First-principles data

compound & case & method & remark & log10(net TOF / s⁻¹) at 150 °C, without competing reactions & log10(net TOF / s⁻¹) at 250 °C, without competing reactions & log10(net TOF / s⁻¹) at 350 °C, without competing reactions & log10(net TOF / s⁻¹) at 450 °C, without competing reactions \\
\hline
bare Cu(111) slab & reaction Cu(dmap)2 → Cu(dmap)* + dmap* (Cu(dmap)2 = bis(1-dimethylamino-2-propoxo)copper), 1.48 nm² periodic slab, gas held at 10 Pa & transition-state theory on optB88-vdW//r2SCAN+rVV10 & r2SCAN+rVV10 missed its lab check on sticking probabilities; a higher saddle may lie on the way; a lower, reacted state exists; the product can fall back, so it assumes a further step that takes 1 s & 3.1 & 2.4 & 1.9 & 1.6 \\
amorphous HfO2 with 6.7 OH per nm², carrying the product of O-H* + Ru(C6H6)(chd) → O-Ru(C6H6)(chd·H)* & reaction Ru(C6H6)(chd·H)* + H2 → RuH(C6H6)(chd·H)* + H* (with that H on an atom that held the fragment), 1.19 nm² cell, gas at 10 Pa & transition-state theory on ωB97M-V//r2SCAN+rVV10 & not checked against measurements; a barrierless path may exist; a lower path may exist; one patch of a glass that a learned potential made; the product can fall back, so it assumes a further step that takes 1 s; with estimated vibrations & -19.5 & -15.9 & -15.0 & -14.5 \\